First-principles data

Compound & Space group & Case & Method & Remark & Result \\
\hline
boron nitride & F-43m & native B interstitial (B(i)), charge 0, spin 1/2, about C2v symmetry, nucleus: B with 4 N at 1.54 to 1.58 Å, 2.43 Å from the atom with the most spin, mean of 2 alike & PBEsol on HSE06 geometries & - & ¹¹B isotropic HFCC 4.26 MHz; ¹¹B anisotropic hyperfine constant b (A∥ = a + 2b) 1.00 MHz; nuclear quadrupole coupling constant of ¹¹B -0.24 MHz; net spin within the atom's Voronoi cell 0.001 electrons \\
diamond cubic elemental silicon & - & monovacancy neighboring B on a lattice site (VSi–BSi), charge 0, spin 1/2, about Cs symmetry, nucleus: B with 3 Si at 2.03 to 2.04 Å, part of the defect, 4.37 Å from the atom with the most spin & PBEsol on HSE06 geometries & - & ¹¹B isotropic HFCC 1.99 MHz; ¹¹B anisotropic hyperfine constant b (A∥ = a + 2b) 1.18 MHz; nuclear quadrupole coupling constant of ¹¹B 3.51 MHz; net spin within the atom's Voronoi cell 0.017 electrons \\
4H-carborundum & - & O in an interstitial position neighboring B substituting for Si (O(i)–B(Si)), 4H polytype, charge 0, spin 1/2, on the hexagonal site of Si, about C1 symmetry, nucleus: B with 1 O at 1.38 Å and 2 C at 1.59 Å, part of the defect, 2.59 Å from the atom with the most spin & HSE06 & in a test radical the isotropic part was over 25% off the all-electron value & ¹¹B isotropic HFCC -2.04 MHz; ¹¹B anisotropic hyperfine constant b (A∥ = a + 2b) 2.22 MHz \\